DFT results

r²SCAN+rVV10 gives CdSiP2 (space group Pmc2_1, no. 26) a net magnetization of 0.00 μ_B/atom. r2SCAN meta-GGA gives MoSiP (space group C2/m, no. 12) a heat of formation of -0.36 eV/atom. the learned potential PET-MAD, at its own relaxed structure and not DFT's predicts that GaPtGe (space group F-43m, no. 216) has a volume after relaxation with a machine learning potential of 17.59 Å³/atom, a formation energy from a machine learning potential at its own optimized geometries of -0.476 eV/atom and a MLIP energy above competing phases (MLIP-relaxed structures) of 11 meV atom⁻¹. r²SCAN+rVV10 gives RuNaO4 (space group I4_1/a, no. 88) a calculated band-gap energy of 0.05 eV.